Task: estimate the HSE06 result for SrPdIn (P-62m, hexagonal) (remark: doubtful: it includes the strain energy of another functional's geometry).
Answer: E_f -0.73 eV/atom

Task: estimate the HSE06 result for the (11-20) surface of Sn3SeTe2 (P-3m1, trigonal) (6.5 Å slab).
Answer: theoretical band-gap energy 0.00 eV

Task: estimate the PBEsol result for ErAgSi (P-62m, hexagonal).
Answer: volume per atom 19.2 Å^3/atom

Task: estimate the PBEsol result for Ag3Cu4 (R3, rhombohedral).
Answer: bulk modulus B 140 GPa

Q: What does PBEsol give for the point defect Zr_{Hf} in HfTa2N (P4/nmm, tetragonal) (sublattice concentration 1/8)?
A: The electronic DOS in a window of about ±0.4 eV centered on the Fermi energy is 0.664 states/eV per atom.

Q: What does PET-OMat-S (machine-learned potential) give for Zn2Hg2STe3 (Cm)?
A: The volume per atom is 30.7 Å^3/atom.

Q: What does PBEsol give for Ga2PSb (C2/m, monoclinic)?
A: The lattice parameter a is 6.340 Å, the unit-cell parameter b is 3.679 Å, the c is 7.107 Å, the D_calc is 6.159 g/cm3, the avg. NN distance rNN is 2.618 Å and the ∠(a, c) of the conventional cell is 108.1 deg.

Q: What does HSE06 give for the point defect Hg_{Al} (site 6 of 6) in Ga2Al6N7P (P3m1, trigonal) (sublattice concentration 1/18) (remark: doubtful: it includes the strain energy of another functional's geometry)?
A: The substitution energy E_sub is 4.30 eV.

Task: estimate the HSE06 result for a neutral Ge-on-Ru antisite in LaNiRuGe2 (I-4m2) (25-atom cell).
Answer: electronic DOS in a window of about ±0.4 eV centered on the Fermi energy 0.345 states/eV per atom

Task: estimate the MACE-MPA-0 (machine-learned potential) result for the point defect V_{Pd}^{×} in YPd4Ga8 (C2/m, monoclinic) (26-atom supercell, referenced to the pure elements).
Answer: E_form 1.23 eV

Task: estimate the r²SCAN+rVV10 result for the (101) surface of MnRu5Ga4 (P4/mmm, tetragonal) (11.7 Å slab) (remark: doubtful: it includes the strain energy of another functional's geometry).
Answer: surface energy 2.80 J/m2

Task: estimate the optB88-vdW result for WMoAl10 (P312).
Answer: electronic DOS in a window of about ±0.4 eV centered on the Fermi energy 0.192 states/eV per atom

Task: estimate the HSE03+SOC result for Mg substituting for Ru in RuAl6 (Cmcm) (1 in 4).
Answer: electronic DOS in a window of about ±0.4 eV centered on the Fermi energy 0.335 states/eV per atom

Task: estimate the PBEsol result for BaSc4Al5 (P4/mmm, tetragonal).
Answer: min. optical phonon freq. at Γ (imag. as negative) 68.59 cm⁻¹

Task: estimate the r2SCAN result for the point defect P_{Ge} in CaMgGe (Pnma, orthorhombic) (sublattice concentration 1/8).
Answer: lattice parameter a 7.411 Å, unit-cell parameter b 4.411 Å, c 8.405 Å, doped-site bond distance d_avg, averaged over the 9 nearest neighbours 2.996 Å and relative change in mean atomic volume -0.943 %

Q: What does HSE06 give for NbW2Mo5 (I4/mmm, tetragonal)?
A: The electronic DOS in a window of about ±0.4 eV centered on the Fermi energy is 0.387 states/eV per atom.

Q: What does rVV10 give for a sheet of Ga6Te4SeS (Cm, monoclinic) (2-layer stack)?
A: The hole effective mass (harmonic mean over directions) is 1.801 m₀.

Task: estimate the r²SCAN+SOC result for a neutral Bi vacancy (4-fold site) in Bi2OS2 (Cmc21) (30-atom cell, from the pure elements) (remark: doubtful: it includes the strain energy of another functional's geometry).
Answer: E_form 3.07 eV

Q: What does HSE06 give for the (11-20) surface of Hf4C2AsSe (P-6m2, hexagonal) (8.5 Å slab) (remark: doubtful: it includes the strain energy of another functional's geometry)?
A: The surface energy is 2.23 J/m2.

Q: What does r2SCAN give for the (010) surface of Fe5Zn (Cmmm, orthorhombic) (17.8 Å slab) (remark: doubtful: it includes the strain energy of another functional's geometry)?
A: The surface energy is 2.66 J/m2.

Task: estimate the PBEsol result for a (100) film of PdAu2Sn6 (approximately 10 Å thick, indexed in the ordered unit cell, with Pb on the outermost Sn sites) (remark: doubtful).
Answer: electronic DOS in a window of about ±0.2 eV centered on the Fermi energy 0.528 states/eV per atom

Task: estimate the PBEsol result for the point defect Re_{Mo} in MoP (P3m1, trigonal) (sublattice concentration 1/18).
Answer: substitution energy E_sub 0.84 eV

Q: What does r2SCAN give for Na2LiCa6N3Te3 (C2/m, monoclinic)?
A: The electron band mass is 0.37 m₀.

Q: What does r2SCAN give for Mn2Fe2NiPd2 (I4mm, tetragonal)?
A: The volume per atom is 12.9 Å^3/atom.